DFT results

| Compound | Space group | System | Method | Remark | Surface energy [J/m2] |
|---|---|---|---|---|---|
| Ca2Cu(PO4)2 | C2/m | (001) surface | r2SCAN+U+rVV10 | - | 0.6 |
| Sc3Hf2B4N3 | P63mc | (0001) surface | GGA-PBEsol | - | 3.1 |
| NiIrP6 | Pn-3, No. 201 | (110) surface plane | r²SCAN | - | 1.3 |
| MgZr2O5 | C2/c, No. 15 | (100) surface plane | r²SCAN | - | 1.2 |
| KInTe2 | R-3m | (11-23) surface | r2SCAN+rVV10 | - | 0.3 |
| TlGaI4 | P2_1/c, No. 14 | (011) surface plane | r2SCAN+rVV10 | - | 0.1 |
| CuBe2 | Fd-3m, No. 227 | (211) surface plane | r²SCAN | - | 2.5 |
| tin monoxide | Pca2_1, No. 29 | (010) surface plane | r²SCAN | - | 0.1 |
| TiVO3 | R-3, No. 148 | (0001) surface plane | r²SCAN | - | 1.6 |
| pyrite iridium diselenide | - | (110) surface plane | r²SCAN | - | 0.5 |
| V2Ru | I4/mmm, No. 139 | (110) surface plane | r²SCAN | - | 3.1 |
| pyrite-type nickel diphosphide | - | (111) surface plane, non-spin-polarized | r²SCAN | - | 1.4 |
| FeWN2 | P6_3/mmc, No. 194 | (10-13) surface plane | r²SCAN | - | 2.4 |
| germanium selenide | Pca2_1, No. 29 | (100) surface plane | r2SCAN+D4 | - | 0.2 |
| Pb3Er8Bi5Te24 | Cm, No. 8 | (001) surface plane | r2SCAN+rVV10 | - | 0.2 |
| TiV2Tc2 | I4/mmm | (215) surface | r²SCAN | - | 3.2 |
| La2Ti3O9 | Cm, No. 8 | (201) surface plane | r²SCAN | - | 1.1 |
| Ba2PbWO6 | C2/m | (10-1) surface | r²SCAN | - | 0.5 |
| LaY3Hf2Ta2N10 | Pm, No. 6 | (010) surface plane | r²SCAN | - | 1.3 |
| Be4P2BrCl | I-42m, No. 121 | (103) surface plane | r2SCAN+rVV10 | - | 0.7 |
| Mg16Cd7Sb2Te23 | P1, No. 1 | (001) surface plane | r²SCAN | - | 0.3 |
| Nb11WSi11B | Amm2, No. 38 | (110) surface plane | r²SCAN | - | 1.7 |
| Ti8Ge16O47Se | P1, No. 1 | (110) surface plane | r²SCAN | - | 0.6 |
| Na2As7Te12 | C2/m, No. 12 | (11-2) surface plane | r²SCAN | perhaps lowered by a distortion | 0.1 |
| Nd(NH2SO3)3·2H2O | P-1, No. 2 | (01-1) surface plane | r2SCAN+D4 | - | 0.3 |
| Pb2(BF4)F3 | P-1, No. 2 | (10-1) surface plane | r2SCAN+rVV10 | perhaps lowered by a distortion | 0.3 |
| Sc2WRu5B2 | P4/mbm, No. 127 | (210) surface plane | r²SCAN | - | 2.7 |
| Sc2Mg3Sn3 | P6_3/mcm, No. 193 | (30-34) surface plane | r²SCAN | - | 0.9 |
| Sr12Ga8Al6O32Te | I-4, No. 82 | (110) surface plane | r²SCAN | may be polar | 1.1 |
| La2BeGeO6 | R-3, No. 148 | (11-26) surface plane | r²SCAN | - | 0.9 |
| Mn5Ga2Si | I4/mmm, No. 139 | (116) surface plane | r²SCAN | - | 1.6 |
| GaAl3SbAs3 | Pmm2, No. 25 | (100) surface plane | r²SCAN | - | 0.7 |